First-principles data

At the r2SCAN+rVV10 level, a surface Co atom (bonded to 9 Co, and to Ta of the adsorbate; 0.1 Å below the adsorbate-free surface's top heavy atom) beside intact adsorbed TaCl5 on pristine Co(0001) (θ = 1.19 nm⁻²) shows a minimum bond distance r_min(Co–Co) of 2.31 Å, a d_max(Co–Co) of 2.50 Å and an interatomic distance of the Co-Ta bond (substrate to adsorbate) of 2.41 Å.